Computed values

With GGA-PBE, we obtain for In3BAs4 (space group Pm) a minimum first-shell coordination distance d_min of B of 2.102 angstrom and a maximum first-shell B–neighbour separation r_max of 2.371 angstrom.

With GGA-PBE, we obtain for Co4B3 (space group C2/c) a minimum first-shell coordination distance d_min of B of 1.876 angstrom and a maximum first-shell B–neighbour separation r_max of 2.388 angstrom.